DFT (PBE) predicts that CsCl-type ruthenium monosilicide (110) (12.5 Å film) has a mean nearest-neighbor separation of 2.496 angstrom, a film thickness (nucleus to nucleus) of 10.46 angstrom and a minimum atomic pair distance r_min of 2.441 angstrom.
DFT (PBEsol) predicts that hexagonal HfMoN2 (11-20) (space group #187) (8.8 Å film) has a mean nearest-neighbor separation of 2.105 angstrom, a film thickness (nucleus to nucleus) of 7.510 angstrom and a minimum atomic pair distance r_min of 1.998 angstrom.
DFT (PBEsol) predicts that cubic Li3Cd (110) (space group #225) (13.9 Å film) has a mean nearest-neighbor separation of 2.795 angstrom, a film thickness (nucleus to nucleus) of 11.99 angstrom and a minimum atomic pair distance r_min of 2.768 angstrom.
DFT (PBEsol) predicts that the (11-20) surface of PtCuSn2 (space group P-3m1) (4.1 Å film) has a mean nearest-neighbor separation of 2.628 angstrom, a film thickness (nucleus to nucleus) of 2.901 angstrom and a minimum atomic pair distance r_min of 2.614 angstrom.
DFT (PBE) predicts that a (010)-oriented slab of TaW (about 12 Å thick ({110} on the underlying cubic axes), with Nb for the outermost Ta) has a mean nearest-neighbor separation of 2.758 angstrom, a thickness between the outermost atoms of 9.268 angstrom and a substituent–host NN distance in the slab of 2.801 angstrom.
DFT (PBE) predicts that tetragonal TiMoN (100) (space group #119) (8.5 Å film) has a mean nearest-neighbor separation of 2.051 angstrom, a film thickness (nucleus to nucleus) of 6.894 angstrom and a minimum atomic pair distance r_min of 1.998 angstrom.
DFT (r2SCAN) predicts that β-gallium(III) oxide (001) (space group #12) (5.6 Å film) has a mean nearest-neighbor separation of 1.825 angstrom, a film thickness (nucleus to nucleus) of 4.562 angstrom and a minimum atomic pair distance r_min of 1.791 angstrom.
DFT (r2SCAN) gives B1 lithium chloride (110) (3.6 Å film) a mean nearest-neighbor separation of 2.308 angstrom, a film thickness (nucleus to nucleus) of 1.930 angstrom and a minimum atomic pair distance r_min of 2.308 angstrom.